First-principles data

formula; space group; functional; remark; result
NbMo2O6; P42/mnm; r2SCAN; -; bulk modulus 225 GPa
wolframite-type MnMoO₄; -; r2SCAN+U; without scattering by spins; "lattice thermal conductivity along a at 300 K by the Boltzmann equation in r2SCAN+U 4.51 W/(m K); lattice thermal conductivity along b at 300 K by the Boltzmann equation in r2SCAN+U 2.73 W/(m K); lattice thermal conductivity along c at 300 K by the Boltzmann equation in r2SCAN+U 7.05 W/(m K); lattice thermal conductivity in its best direction at 300 K by the Boltzmann equation in r2SCAN+U 7.12 W/(m K); mean lattice thermal conductivity with one isotope of each element at 300 K by the Boltzmann equation in r2SCAN+U 4.80 W/(m K)"